Computed values

We ran ωB97M-V/SMD//B3LYP-D4 on the third intermediate in the aqueous oxidation of the Cd-S bond of Cd(OH)(H2O)2-SH (a cluster model of CdS) by Br2 (3 further explicit waters, etchant at 1 mol/L, multistep oxidation; at this point: with the bond whole and a new group other than water on the metal after the oxidant has split) and found that its Wiberg bond order (WBO) of the cadmium–sulfur bond to the leaving group is 0.28, its IAO net charge q(Cd) of the central atom is 1.44 e, its leaving S atom charge (IAO) is -0.57 e and its bond order (Wiberg) of the new Cd–Br linkage is 0.29.